Simulation summary

binary-encounter-Bethe (BEB) theory on Hartree-Fock orbitals with an ωB97M-V threshold predicts that gaseous TiOF (name: fluorooxotitanium) (remark: not checked against measurements; its ionization threshold is unsure; Hartree-Fock's electronic state may differ from DFT's) has an electron-impact ionisation rate coefficient for Maxwellian electrons at kT = 2 eV of 1.4e-16 m³/s, an electron-impact ionisation rate coefficient for Maxwellian electrons at kT = 3 eV of 1.1e-15 m³/s, an electron-impact ionisation rate coefficient for Maxwellian electrons at kT = 5 eV of 7.1e-15 m³/s and an electron-impact ionisation rate coefficient for Maxwellian electrons at kT = 10 eV of 3.8e-14 m³/s. binary-encounter-Bethe (BEB) theory on Hartree-Fock orbitals with an ωB97M-V threshold gives gaseous SiBr2 (name: dibromosilylene) (remark: not checked against measurements) an electron-impact ionisation rate coefficient for Maxwellian electrons at kT = 2 eV of 3.9e-16 m³/s, an electron-impact ionisation rate coefficient for Maxwellian electrons at kT = 3 eV of 3.2e-15 m³/s, an electron-impact ionisation rate coefficient for Maxwellian electrons at kT = 5 eV of 1.9e-14 m³/s and an electron-impact ionisation rate coefficient for Maxwellian electrons at kT = 10 eV of 9.2e-14 m³/s. binary-encounter-Bethe (BEB) theory on Hartree-Fock orbitals with an ωB97M-V threshold predicts that gaseous Hf(NH2)3(NMe2) (name: triamido(dimethylamido)hafnium) (remark: not checked against measurements; Hartree-Fock's electronic state may differ from DFT's) has an electron-impact ionisation rate coefficient for Maxwellian electrons at kT = 2 eV of 7.2e-16 m³/s, an electron-impact ionisation rate coefficient for Maxwellian electrons at kT = 3 eV of 4.8e-15 m³/s, an electron-impact ionisation rate coefficient for Maxwellian electrons at kT = 5 eV of 2.8e-14 m³/s and an electron-impact ionisation rate coefficient for Maxwellian electrons at kT = 10 eV of 1.4e-13 m³/s. binary-encounter-Bethe (BEB) theory on Hartree-Fock orbitals with an ωB97M-V threshold gives gaseous SeOF4 (name: tetrafluorooxoselenium) (remark: not checked against measurements) an electron-impact ionisation rate coefficient for Maxwellian electrons at kT = 2 eV of 1.4e-17 m³/s, an electron-impact ionisation rate coefficient for Maxwellian electrons at kT = 3 eV of 2.3e-16 m³/s, an electron-impact ionisation rate coefficient for Maxwellian electrons at kT = 5 eV of 2.8e-15 m³/s and an electron-impact ionisation rate coefficient for Maxwellian electrons at kT = 10 eV of 2.5e-14 m³/s. binary-encounter-Bethe (BEB) theory on Hartree-Fock orbitals with an ωB97M-V threshold gives gaseous Se(NCO)2 (name: bis(isocyanato)selenium) (remark: not checked against measurements) an electron-impact ionisation rate coefficient for Maxwellian electrons at kT = 2 eV of 2.6e-16 m³/s, an electron-impact ionisation rate coefficient for Maxwellian electrons at kT = 3 eV of 1.9e-15 m³/s, an electron-impact ionisation rate coefficient for Maxwellian electrons at kT = 5 eV of 1.2e-14 m³/s and an electron-impact ionisation rate coefficient for Maxwellian electrons at kT = 10 eV of 6.7e-14 m³/s. binary-encounter-Bethe (BEB) theory on Hartree-Fock orbitals with an ωB97M-V threshold gives gaseous GeF4(NMe3) (name: tetrafluoro(trimethylamine)germanium) (remark: not checked against measurements) an electron-impact ionisation rate coefficient for Maxwellian electrons at kT = 2 eV of 6.3e-17 m³/s, an electron-impact ionisation rate coefficient for Maxwellian electrons at kT = 3 eV of 8.5e-16 m³/s, an electron-impact ionisation rate coefficient for Maxwellian electrons at kT = 5 eV of 8.9e-15 m³/s and an electron-impact ionisation rate coefficient for Maxwellian electrons at kT = 10 eV of 6.8e-14 m³/s. binary-encounter-Bethe (BEB) theory on Hartree-Fock orbitals with an ωB97M-V threshold predicts that gaseous BCl(PH3) (name: chloro(phosphine)boron) (remark: not checked against measurements; a ground state's spin is unsure) has an electron-impact ionisation rate coefficient for Maxwellian electrons at kT = 2 eV of 3.7e-16 m³/s, an electron-impact ionisation rate coefficient for Maxwellian electrons at kT = 3 eV of 2.7e-15 m³/s, an electron-impact ionisation rate coefficient for Maxwellian electrons at kT = 5 eV of 1.6e-14 m³/s and an electron-impact ionisation rate coefficient for Maxwellian electrons at kT = 10 eV of 7.8e-14 m³/s. binary-encounter-Bethe (BEB) theory on Hartree-Fock orbitals with an ωB97M-V threshold gives gaseous SbF2Cl (name: chlorodifluoroantimony) (remark: not checked against measurements) an electron-impact ionisation rate coefficient for Maxwellian electrons at kT = 2 eV of 8.2e-17 m³/s, an electron-impact ionisation rate coefficient for Maxwellian electrons at kT = 3 eV of 9e-16 m³/s, an electron-impact ionisation rate coefficient for Maxwellian electrons at kT = 5 eV of 7.4e-15 m³/s and an electron-impact ionisation rate coefficient for Maxwellian electrons at kT = 10 eV of 4.6e-14 m³/s. binary-encounter-Bethe (BEB) theory on Hartree-Fock orbitals with an ωB97M-V threshold gives gaseous SbHBr (name: bromohydridoantimony) (remark: not checked against measurements) an electron-impact ionisation rate coefficient for Maxwellian electrons at kT = 2 eV of 5.2e-16 m³/s, an electron-impact ionisation rate coefficient for Maxwellian electrons at kT = 3 eV of 3.5e-15 m³/s, an electron-impact ionisation rate coefficient for Maxwellian electrons at kT = 5 eV of 1.9e-14 m³/s and an electron-impact ionisation rate coefficient for Maxwellian electrons at kT = 10 eV of 8.3e-14 m³/s. binary-encounter-Bethe (BEB) theory on Hartree-Fock orbitals with an ωB97M-V threshold predicts that gaseous ZnH(CF3) (name: hydrido(trifluoromethyl)zinc) (remark: not checked against measurements) has an electron-impact ionisation rate coefficient for Maxwellian electrons at kT = 2 eV of 6.2e-17 m³/s, an electron-impact ionisation rate coefficient for Maxwellian electrons at kT = 3 eV of 6.2e-16 m³/s, an electron-impact ionisation rate coefficient for Maxwellian electrons at kT = 5 eV of 5e-15 m³/s and an electron-impact ionisation rate coefficient for Maxwellian electrons at kT = 10 eV of 3.3e-14 m³/s. binary-encounter-Bethe (BEB) theory on Hartree-Fock orbitals with an ωB97M-V threshold predicts that gaseous V(OiPr)2 (name: diisopropoxovanadium) (remark: not checked against measurements; Hartree-Fock's electronic state may differ from DFT's) has an electron-impact ionisation rate coefficient for Maxwellian electrons at kT = 2 eV of 4.6e-16 m³/s, an electron-impact ionisation rate coefficient for Maxwellian electrons at kT = 3 eV of 3.6e-15 m³/s, an electron-impact ionisation rate coefficient for Maxwellian electrons at kT = 5 eV of 2.5e-14 m³/s and an electron-impact ionisation rate coefficient for Maxwellian electrons at kT = 10 eV of 1.4e-13 m³/s. binary-encounter-Bethe (BEB) theory on Hartree-Fock orbitals with an ωB97M-V threshold gives gaseous GaMe(iPr) (name: isopropyl(methyl)gallium) (remark: not checked against measurements) an electron-impact ionisation rate coefficient for Maxwellian electrons at kT = 2 eV of 8.6e-16 m³/s, an electron-impact ionisation rate coefficient for Maxwellian electrons at kT = 3 eV of 4.6e-15 m³/s, an electron-impact ionisation rate coefficient for Maxwellian electrons at kT = 5 eV of 2.3e-14 m³/s and an electron-impact ionisation rate coefficient for Maxwellian electrons at kT = 10 eV of 1.1e-13 m³/s. binary-encounter-Bethe (BEB) theory on Hartree-Fock orbitals with an ωB97M-V threshold predicts that gaseous CdS (name: cadmium monosulfide) (remark: not checked against measurements) has an electron-impact ionisation rate coefficient for Maxwellian electrons at kT = 2 eV of 1.3e-15 m³/s, an electron-impact ionisation rate coefficient for Maxwellian electrons at kT = 3 eV of 6.9e-15 m³/s, an electron-impact ionisation rate coefficient for Maxwellian electrons at kT = 5 eV of 2.9e-14 m³/s and an electron-impact ionisation rate coefficient for Maxwellian electrons at kT = 10 eV of 1e-13 m³/s. binary-encounter-Bethe (BEB) theory on Hartree-Fock orbitals with an ωB97M-V threshold predicts that gaseous SnMe2Cl2 (name: dichlorodimethyltin) (remark: not checked against measurements) has an electron-impact ionisation rate coefficient for Maxwellian electrons at kT = 2 eV of 2.6e-16 m³/s, an electron-impact ionisation rate coefficient for Maxwellian electrons at kT = 3 eV of 2.5e-15 m³/s, an electron-impact ionisation rate coefficient for Maxwellian electrons at kT = 5 eV of 1.9e-14 m³/s and an electron-impact ionisation rate coefficient for Maxwellian electrons at kT = 10 eV of 1.1e-13 m³/s. binary-encounter-Bethe (BEB) theory on Hartree-Fock orbitals with an ωB97M-V threshold predicts that gaseous 4-MeC6H4NH2 (name: 4-methylaniline) (remark: not checked against measurements) has an electron-impact ionisation rate coefficient for Maxwellian electrons at kT = 2 eV of 8.6e-16 m³/s, an electron-impact ionisation rate coefficient for Maxwellian electrons at kT = 3 eV of 5.1e-15 m³/s, an electron-impact ionisation rate coefficient for Maxwellian electrons at kT = 5 eV of 2.7e-14 m³/s and an electron-impact ionisation rate coefficient for Maxwellian electrons at kT = 10 eV of 1.3e-13 m³/s. binary-encounter-Bethe (BEB) theory on Hartree-Fock orbitals with an ωB97M-V threshold gives gaseous AlCl2(NMe2) (name: dichloro(dimethylamido)aluminium) (remark: not checked against measurements) an electron-impact ionisation rate coefficient for Maxwellian electrons at kT = 2 eV of 3.5e-16 m³/s, an electron-impact ionisation rate coefficient for Maxwellian electrons at kT = 3 eV of 2.9e-15 m³/s, an electron-impact ionisation rate coefficient for Maxwellian electrons at kT = 5 eV of 2e-14 m³/s and an electron-impact ionisation rate coefficient for Maxwellian electrons at kT = 10 eV of 1.1e-13 m³/s.